- Co5Pt6Ni (Immm, #71): DFT (r2SCAN) (remark: doubtful: it includes the strain energy of another functional's geometry) enthalpy of formation -0.14 eV/atom
- HfSnPtSe6 (Cm, #8), freestanding sheet, 1L: r2SCAN+D3(BJ) electron affinity χ 4.85 eV
- WSTe (P-6m2, #187), As dopant on a Te site, on 1 of 8 sublattice sites: r2SCAN+D3(BJ) ΔE_sub 0.34 eV
- Nb2Co2In (P4/mbm, #127): DFT-PBEsol DOS near EF (about ±0.2 eV) 0.729 states/eV per atom
- Ta3Si2 (P4/mbm, #127), neutral Ta vacancy (6-fold site), simulation box of 30 atoms: SCAN DOS near EF (about ±0.4 eV) 0.397 states/eV per atom
- FePd3Cu (Cmcm, #63), (100) surface plane, thickness t = 3.9 Å: HISS (remark: doubtful: it includes the strain energy of another functional's geometry) specific surface energy 1.49 J m-2
- HfTiN2 (P63/mmc, #194), (11-20) surface plane, thickness t = 4.6 Å: hybrid DFT (HSE06) DOS near EF (about ±0.2 eV) 0.389 states/eV per atom
- Ta2WCo9 (P-3m1, #164): DFT-PBEsol (remark: without LO-TO splitting) ω_max(Γ) 297 cm⁻¹
- V2RhPt3 (Pmm2, #25), (110) surface plane, thickness t = 8.7 Å: HISS DOS near EF (about ±0.2 eV) 0.539 states/eV per atom
- RbPbAs (P63mc, #186), Sb dopant on a Pb site, on 1 of 8 sublattice sites: DFT (r2SCAN) a-axis lattice constant 4.350 Å, c lattice constant 13.09 Å, average distance from the impurity site to the 3 nearest atoms 2.725 Å, relative change in volume per atom 0.341 %
- Au4Cu4In (I4/m, #87), (100) surface plane, thickness t = 4.0 Å: HISS (remark: doubtful) E_vac − EF 4.78 eV
- Ba2Sr2Au4AsP3 (C2, #5): PET-MAD-S 1.6 (machine-learned potential) enthalpy of formation -0.97 eV/atom
- YSc2N3 (Cmcm, #63), (100) surface plane, thickness t = 17.1 Å: hybrid DFT (HSE06) computed band gap Eg 1.74 eV
- YCrO4F (C2/m): hybrid DFT (HSE06) a-axis lattice constant 9.208 Å, lattice constant b 7.149 Å, c lattice constant 6.629 Å
- FrLuSe2 (R-3m, #166): optB86b-vdW computed band gap Eg 1.76 eV
- Au6Ag5Sn (C2/m, #12), (010) surface plane, thickness t = 4.4 Å: DFT (r2SCAN) mean nearest-neighbor separation 2.846 Å, extent of the slab's atomic coordinates along the surface normal 2.882 Å, min. internuclear distance 2.810 Å
- CoCuSnBi (P3m1, #156), neutral Cu vacancy, simulation box of 36 atoms: EV93 DOS near EF (about ±0.4 eV) 0.668 states/eV per atom
- Ca2Pd2Sn3Ge (Cm): DFT-PBEsol volume per atom 21.6 Å³ per atom
- Pt3Ni5 (P4/mmm, #123), (110) surface plane, thickness t = 9.4 Å: DFT (r2SCAN) E_vac − EF 5.12 eV
- ZrNbN2 (P63mc, #186): BEEF-vdW DOS near EF (about ±0.4 eV) 0.389 states/eV per atom
- AuAsTe (C2/m, #12): DFT (r2SCAN) volume per atom 25.6 Å³ per atom
- YScAgCu (P4mm, #99), (110) surface plane, thickness t = 7.2 Å: vdW-DF-cx (remark: doubtful: it includes the strain energy of another functional's geometry) specific surface energy 1.48 J m-2
- TiV3 (Cmcm), (001) surface, 8.4 Å film: hybrid DFT (HSE06) DOS near EF (about ±0.2 eV) 0.898 states/eV per atom
- K2NaSbCl6 (R3, #146), neutral K vacancy (site 1 of 2), 30-atom supercell, elemental reference states: DFT (r2SCAN) ΔEf 4.43 eV